{"compound": "vitreous Hf2Si2O5N2", "system": "reaction Hf-N + H2O → Hf-OH + H-N of one molecule with one Hf-N bond, at one 2.01 Å bond picked for a low transition state, with the attacked Hf bonded to 3 O and 2 N, and the leaving N to 4 Hf at angles of 96°, 103° and 151° to the bond", "method": "r²SCAN+rVV10", "remark": "a learned potential made the glass; other bonds change too", "zero-point correction to the energy of the molecule beside the bond before it reacts (relative to the free gas and the empty glass) [eV]": 0.11}
{"compound": "Al", "space_group": "Fm-3m", "method": "PBEsol on rescaled r²SCAN geometries", "remark": "not checked against measurements", "bulk ballistic conductance per area at 300 K (along [110]) [×10¹⁵ S/m²]": 1.46}
{"compound": "SiGe (F-43m) with B on 3.12% of the Ge sites (7.3×10²⁰ cm⁻³)", "system": "ordered alloy, periodic array of neutral dopants, at the undoped r2SCAN lattice, no spin-orbit coupling", "method": "HSE06 on r²SCAN geometries", "remark": "not checked against measurements", "dopant scattering potential for holes (rms matrix element times cell volume, between states 0.57 Å⁻¹ apart and 0.34 eV from the band edge) [eV Å³]": 44}
{"compound": "gaseous Si(vinyl)3", "system": "name: trivinylsilicon", "method": "ωB97M-V//ωB97X-D3(BJ)", "change in the cation's energy on relaxing from the neutral's geometry [eV]": -0.69, "change in the anion's energy on relaxing from the neutral's geometry [eV]": -0.49}
{"compound": "isolated neutral V–I atom pair", "system": "lowest electronic state found, classical scattering by the repulsive part of the potential, by centre-of-mass energy", "method": "scalar-relativistic PBE0", "remark": "not checked against measurements", "momentum-transfer cross section (at 100 eV) [Å²]": 4.75, "momentum-transfer cross section (at 300 eV) [Å²]": 2.91, "momentum-transfer cross section (at 1000 eV) [Å²]": 1.49, "momentum-transfer cross section (at 3000 eV) [Å²]": 0.768}
{"compound": "hydroxylated MgO(111) (13.1 bridging OH/nm²)", "system": "Cl atom (in Cl3Hf; bonded to Hf; accepting an H bond from O; one of 3 alike) of the adsorbed product of the step O-H* + HfCl4 → O-HfCl3* + HCl, coverage 1.09 per nm²", "method": "r²SCAN ΔSCF on r²SCAN+rVV10 geometries", "remark": "its lab check passed, but had no case like this; the product may have lower forms", "core-level Cl 2p3/2 binding energy (from the vacuum level of the adsorbate-free surface, calibrated to one measured line) [eV]": 201.33}
{"compound": "ZrO2 (polar orthorhombic, Pca2_1) co-doped with Gd on 6.25% and Sc on 6.25% of cation sites, with charge-compensating vacancies on 3.12% of the O sublattice", "system": "stress-free, one quasi-random Zr28Gd2Sc2O62 cell, single domain, axis 1 the long one and 3 along the polarization as counted from fluorite", "method": "DFT (LDA)", "remark": "not checked against measurements; a more distorted form of the stress-free polar phase is lower", "elastic constant C11 [GPa]": 346, "elastic constant C22 [GPa]": 378, "elastic constant C33 [GPa]": 384, "elastic constant C23 [GPa]": 137, "elastic constant C13 [GPa]": 134, "elastic constant C12 [GPa]": 160}
{"compound": "antipolar orthorhombic (Pbca) HfO2 with Mg on 3.12% of the cation sites and compensating vacancies on 1.56% of the O sites", "system": "clamped to the polar phase's (111) plane at 0% biaxial strain, in its own lowest orientation, one quasi-random Hf31MgO63 cell", "method": "DFT-r2SCAN", "remark": "not checked against measurements", "energy relative to the polar Pca21 film [meV per formula unit]": -11.4}